{"compound": "Li₂CuCl₄", "space_group": "Imma", "method": "r2SCAN+rVV10", "E_form [eV/atom]": -1.47}
{"compound": "GaO(NH₂)", "space_group": "P2", "method": "r2SCAN+rVV10", "E_form [eV/atom]": -0.95}
{"compound": "Na₂PdPtCuAg", "space_group": "P1̄", "method": "DFT (PBEsol)", "E_form [eV/atom]": -0.10}
{"compound": "LaCdON", "space_group": "R3̄m", "method": "r2SCAN meta-GGA", "E_form [eV/atom]": -1.64}
{"compound": "La₂₄Cu₂₁Sb₃₂", "space_group": "R3", "method": "r2SCAN meta-GGA", "E_form [eV/atom]": -0.98}
{"compound": "Rh₃In₅GaTe", "space_group": "Fmm2", "method": "r2SCAN meta-GGA", "E_form [eV/atom]": -0.42}
{"compound": "Sr₁₆Zr₇SbO₃₂", "space_group": "P1̄", "method": "r2SCAN0", "E_form [eV/atom]": -3.28}
{"compound": "InAl₃P₄", "space_group": "Pmn2₁", "method": "r2SCAN meta-GGA", "E_form [eV/atom]": -0.65}
{"compound": "Pt2In2O7", "space_group": "Fd-3m", "method": "r2SCAN+U", "E_form [eV/atom]": -1.39}
{"compound": "Sr₃TeO₆", "space_group": "P1̄", "method": "HSE06 hybrid DFT", "E_form [eV/atom]": -2.37}
{"compound": "Ba₁₈Y₁₁IrMo₆O₅₄", "space_group": "P1̄", "method": "r2SCAN meta-GGA", "E_form [eV/atom]": -3.09}
{"compound": "HfW₇", "space_group": "C2/m", "method": "r2SCAN meta-GGA", "E_form [eV/atom]": 0.01}